Calculated properties

We ran r²SCAN on Ti-for-Ni substitution at the CSL interface of NiAl(110) and 3C-SiC(111) (Si-terminated) (1 solute per 1.16 nm², 10:14 surface unit cell match, twist angle 10.9°, SiC strain 1.4% and -0.6%) (remark: not checked against measurements; an idealized interface, with no sites tried inside the SiC) and found that its segregation energy from a substitutional site in bulk NiAl (negative if bound) (most stable site) is -2.39 eV.
When W substituting for Al at the Σ5 (210)[001] symmetric tilt grain boundary in CsCl-type NiAl (one solute atom per 0.73 nm²) is calculated with r²SCAN (remark: not checked against measurements), the segregation energy from a substitutional site in bulk NiAl (negative if bound) (most stable site) is -0.93 eV.
We ran RPBE on magnesium substituted for nickel at the coincidence interface of NiAl(110) and oxygen-terminated alpha-quartz SiO2(0001) (1 solute per 1.74 nm², 15:8 surface unit cell match, twist angle 30°, SiO2 strain 2.9% and 0.8%) (remark: not checked against measurements; an idealized interface, with no sites tried inside the SiO2; the partner has distorted; the solute relaxes over 1 Å off that site) and found that its segregation energy from a substitutional site in bulk NiAl (negative if bound) (most stable site) is -3.05 eV.